Computed values

ClF3 adsorbed on a free monolayer of MoS2, coverage 0.72 per nm², intact; RPBE-D3//r2SCAN+rVV10 (remark: not checked against measurements); adsorption energy (negative if bound) -0.33 eV
Zr(NEtMe)4 adsorbed on bare Ru(0001), coverage 0.63 per nm², intact; r2SCAN+rVV10; net Bader charge on the adsorbate 0.06 e; work function change on adsorption -1.70 eV
Mo in Im-3m, Cu diffusion by exchange with a vacancy, on Mo's site, paired with a vacancy of Mo; optB86b-vdW on r2SCAN geometries (remark: not checked against measurements); migration barrier (in all three dimensions) 1.17 eV; top of the highest hop in which the guest moves (above the lowest guest-vacancy pair) 0.45 eV; solute-vacancy binding energy (positive if they attract) 0.18 eV
monoclinic HfO2 in P21/c, Pd on Hf's site, net spin 1 μB at charge -3 and 0 μB at charge -4; HISS (remark: it has rearranged away from the named sites; a lower electronic state was found; the host also self-traps holes; such values missed their lab check); vertical emission energy if radiative (hole capture at charge -4) 3.67 eV
bimolecular surface step ScBr2(ad) + Al(CH3CH(CH2)CH3)3Br(ad) → Sc(CH3CH(CH2)CH3)Br2(ad) + Al(CH3CH(CH2)CH3)2Br(ad) on the Al/Sc-terminated (111) facet of Al3Sc; optB88-vdW//rev-vdW-DF2 (remark: the same calculation in rev-vdW-DF2 missed its lab check; the saddle is only one stage's, and another may be higher; DFT didn't follow the whole path); activation barrier from the separately adsorbed reactants 0.58 eV
amorphous In-Ga-Zn oxide (In:Ga:Zn = 1:2:1), O atom (neighbours Ga at 1.84 Å (which has 4 O), Ga at 1.85 Å (4 O), Zn at 1.99 Å (4 O)), defect-free, quenched sample 1, 1 eV broadening, energy scale calibrated to ZnO's measured peak; r2SCAN with a full core hole (remark: not checked against measurements; a learned potential made the glass); peak cross-section of the O K-edge absorption (1st of 4 peaks) 1.25 Mb; peak cross-section of the O K-edge absorption (2nd of 4 peaks) 1.15 Mb; peak cross-section of the O K-edge absorption (3rd of 4 peaks) 0.36 Mb; peak cross-section of the O K-edge absorption (4th of 4 peaks) 0.39 Mb
the fourth transition state in the aqueous cleavage of the Si-N bond of SiF3-N(SiH3)2 (a cluster model of silicon nitride) by HF2⁻ with NH4⁺, 3 further explicit waters, etchant at 1 mol/L, its parts already together, associative path; at this point: Si-N breaks; ωB97M-V/SMD//B3LYP-D4; Si-N Wiberg bond order (bond to the leaving group) 0.04; intrinsic atomic orbital charge on the central Si 2.08 e; intrinsic atomic orbital charge on the leaving N -1.18 e
CoSi2(111) without adsorbates, its outer trilayer consisting of one Co plane between two Si planes, F atom (bonded to Si of the surface) of reacted WF6 (split into F5W (on Co and Si) and F (on Si)), coverage 0.91 per nm²; PBEsol ΔSCF on r2SCAN+rVV10 geometries (remark: its lab check passed, but had no case like this; other products may be lower); core-level F 1s binding energy (from the Fermi level, calibrated to one measured line) 684.56 eV
Ga2NiY in Cmcm, r2SCAN structure, axes a < c < b; GGA-PBEsol; ballistic conductance per area (across the (001) plane) 0.307 ×10¹⁵ S/m²; ballistic conductance per area (across the (100) plane) 0.539 ×10¹⁵ S/m²; ballistic conductance per area (across the (010) plane) 0.340 ×10¹⁵ S/m²; ballistic conductance per area (across the (110) plane) 0.524 ×10¹⁵ S/m²; ballistic conductance per area (across the (101) plane) 0.498 ×10¹⁵ S/m²; ballistic conductance per area (across the (011) plane) 0.361 ×10¹⁵ S/m²
an O vacancy near the interface of amorphous Al2O3 on amorphous InGaZn4O7, 2.6 Å into the amorphous InGaZn4O7 from interface 2, at a site bonded to 3 In; HSE (remark: one site in one model); net spin moment (charge state +2) 0.00 μB; shortest distance across the vacancy, In-In (charge state +2) 3.30 Å
β-Ga2O3, N_O–V_Ga pair, in its lowest form at each charge; r²SCAN (remark: not checked against measurements); relaxation volume (charge +4, Fermi level at the valence band top) 3.5 Å³; relaxation volume (charge +4, Fermi level at the conduction band bottom) 32.3 Å³; slope of the formation energy with tensile biaxial strain in the (001) plane (charge +4, Fermi level at the valence band top) -5 meV/%; slope of the formation energy with tensile strain under uniaxial stress along [100] (charge +4, Fermi level at the valence band top) -14 meV/%
a-InGaZnO4 at a low density of 5.53 g/cm³, O atom (bonded to 1 In, 1 Ga and 1 Zn at 1.86 to 2.10 Å), defect-free, quenched sample 8; HSE06 on r2SCAN geometries (remark: such values missed their lab check; a learned potential made the glass); quadrupole coupling C_Q of ¹⁷O 4.57 MHz